DFT results

- CdI2-type FeBr2 (P-3m1), sheet, 1 layer: rev-vdW-DF2 electron work function 5.4 eV
- α-Si3N4, O_N (site 2 of 4), 1/16 substitution: revPBE (remark: doubtful: it includes the strain energy of another functional's geometry) substitution energy E_sub 1.5 eV
- WSSe, neutral S_W in a sheet, 36-atom supercell, referenced to the pure elements: PBEsol ΔEf 5.3 eV
- GeSb2Se4 (R3m), nanosheet, 1-layer slab: LDA (remark: doubtful) E_vac − E_VBM 5.1 eV